First-principles data

compound & space group & functional & As 4p-band center vs. EF (occupied states) [eV] & number of 3p electrons per sulfur atom in filled states & S 3p-band center vs. EF (occupied states) [eV] \\
\hline
La₄AsS₃ & Pm3̄m, cubic & r²SCAN+rVV10 & -2.82 & 4.5 & -4.55 \\